Q: What does r2SCAN meta-GGA give for BaCa2LaAg4 (R-3m)?
A: The density of states within about 0.4 eV of the Fermi energy is 0.684 states/eV per atom.

Task: estimate the r2SCAN meta-GGA result for K2NaZnF6 (110) (No. 225) (t_film = 5.9 Å).
Answer: surface energy 0.48 J/m2

Q: What does r2SCAN+D3(BJ) give for SrHOBr (11-20) (No. 186) (t_film = 6.2 Å)?
A: The surface energy is 0.54 J/m2.

Q: What does HSE06 hybrid DFT give for Cs2Tl3Cl5 (010) (No. 12) (t_film = 9.1 Å)?
A: The calculated bandgap is 4.54 eV.

Q: What does PET-OMat-S (machine-learned potential) give for Co substituting for Cu in Rh2Cu (P-3m1) (1 in 9)?
A: The energy of substitution is 0.26 eV.

Q: What does BEEF-vdW give for BaRh2In (10-10) (No. 194) (t_film = 8.0 Å)?
A: The calculated bandgap is 0.00 eV.

Q: What does r2SCAN meta-GGA give for BaAg3In (100) (No. 107) (t_film = 7.5 Å)?
A: The density of states within about 0.2 eV of the Fermi energy is 0.577 states/eV per atom.

Task: estimate the r2SCAN+rVV10 result for a neutral rhenium-on-niobium antisite defect (site 2 of 2) in Nb2WReSe8 (No. 25) (24 atoms per supercell).
Answer: average outward displacement of the defect's nearest neighbors -0.059 angstrom and greatest distance moved by any host atom 0.062 angstrom

Q: What does r2SCAN meta-GGA give for a neutral Cu-on-Al antisite in Ni3CuAl4 (Im-3m) (32-atom cell, from the pure elements)?
A: The formation energy E_f is 0.97 eV.

Task: estimate the WC result for the neutral copper vacancy in AgCu2 (No. 227) (24 atoms per supercell).
Answer: density of states within about 0.4 eV of the Fermi energy 0.318 states/eV per atom

Q: What does HLE16 give for a sheet of PdGeS3 (Cmc21) (1 layer)?
A: The electron affinity is 6.39 eV.

Q: What does TASK give for an ultrathin sheet of Mo2S2SeTe (No. 12) (1 monolayer)?
A: The directionally averaged hole effective mass (harmonic mean) is 0.624 m₀.